Ca26MgO27 (space group Fm-3m, no. 225), temperature: 300, doping: 20 | a constant relaxation time in r2SCAN | Seebeck coefficient with 10²⁰ electrons per cm³ at 300 K from the bands alone -155 μV/K | Seebeck coefficient with 10²⁰ holes per cm³ at 300 K from the bands alone 262 μV/K